DFT results

Q: What does r2SCAN give for Lu2ReIr3 intermetallic in No. 194?
A: The phonon-limited resistivity at 300 K is 43.2 μΩ cm.

Q: What does r2SCAN give for ZrRh2Cu intermetallic in No. 123?
A: The phonon-limited resistivity at 300 K is 19.0 μΩ cm.